Simulation summary

According to ωB97M-V/SMD//B3LYP-D4, the first intermediate in the aqueous cleavage of the Ge-Ge bond of Ge(GeH3)(OH)2-GeH3 (a cluster model of germanium) by HF (4 further explicit waters, etchant at 1 mol/L, associative path; at this point: adduct) has a bond order (Wiberg) of the Ge–Ge linkage to the departing fragment of 0.93, a q_IAO(central Ge) of 0.94 e, an intrinsic atomic orbital (IAO) charge of the departing germanium of 0.25 e and a Wiberg bond index of the newly formed Ge–F bond of 0.29. According to ωB97M-V/SMD//B3LYP-D4, the first transition state in the aqueous cleavage of the Ge-Ge bond of Ge(GeH3)(OH)2-GeH3 (a cluster model of germanium) by OH⁻ (no further explicit waters, etchant at 1 mol/L, associative path; at this point: Ge-O forms and H transfer) has a bond order (Wiberg) of the Ge–Ge linkage to the departing fragment of 0.93, a q_IAO(central Ge) of 0.94 e, an intrinsic atomic orbital (IAO) charge of the departing germanium of 0.24 e and a bond order (Wiberg) of the nascent Ge–O bond of 0.14.